Computed values

Calculations on K2CdZnP2 (P-6m2) with PBEsol yield a formation energy of -0.36 eV/atom. Calculations on Ge2P6SiZn3 (C2, no. 5) with r2SCAN yield a formation energy of -0.29 eV/atom. Calculations on Se4SnTaTe2Zr (Cm, no. 8) with HSE06 (remark: doubtful: it includes the strain energy of another functional's geometry) yield an excess enthalpy over a mechanical mixture of C2/m Sn2TaSe4Te2 and C2/m Zr2TaSe4Te2 of -8.568 meV atom⁻¹. Calculations on AlBiO4 (Cmcm, no. 63) with PBEsol+D3(BJ) yield a theoretical Eg of 0.40 eV. With HSE06, we obtain for vanadium disilicide (Fddd, no. 70) (ε_biax = -0.5% in the (100) plane) a frequency of the lowest Γ-point optical mode (negative values denote imaginary frequencies) of 214.2 cm^-1. Calculations on ζ′-Au5Sn (uniaxial strain ε = -0.75% along [0001]) with HSE06 yield a N(E) within ~0.2 eV of EF of 0.224 states/eV per atom, an E_strain of 0.372 meV atom⁻¹ and a uniaxial stress (+ tensile, − compressive) of -0.685 GPa. Calculations on AuGaZn2 (P4/mmm, no. 123) with HISS yield a bulk modulus B of 93 GPa. Calculations on SnTi2 (I4/mmm, no. 139) (sheared by +3.6% between the [001] and [100] axes) with LDA yield a N(E) within ~0.2 eV of EF of 1.006 states/eV per atom, a mean carrier speed at the Fermi energy of 1.950 10⁵ m/s, an E_strain of 6.905 meV atom⁻¹ and a τ of 3.566 GPa. With PBEsol, we obtain for Cu3Sc3Se8Si (P-4, no. 81) (ε_biax = -2.4% in the (001) plane) an E_strain of 2.034 meV atom⁻¹ and an average in-plane normal stress (+ tensile, − compressive) of -0.589 GPa. With DD-r2SCANH, we obtain for magnesium cyanamide (R-3m, no. 166) (uniaxial strain ε = +2% along [0001]) a theoretical minimum direct energy gap of 7.366 eV. With LDA, we obtain for RhY (P6_3/mmc, no. 194) a N(E) within ~0.2 eV of EF of 0.429 states/eV per atom and a mean carrier speed at the Fermi energy of 4.561 10⁵ m/s. With HSE06, we obtain for Ba2O4V (I4/mmm, no. 139) ((100)-plane biaxial strain: +3%, cell clamped out of plane) a frequency of the lowest Γ-point optical mode (negative values denote imaginary frequencies) of -202.8 cm^-1.